zinc blende AlP (110) (7.7 Å thick) was studied in HSE06@PBE, where its EA equals 4.13 eV.

An isolated sheet of LiSbO2 (space group P4mm) (1 layer thick) was studied in rev-vdW-DF2 (remark: doubtful), where its EA equals 3.19 eV.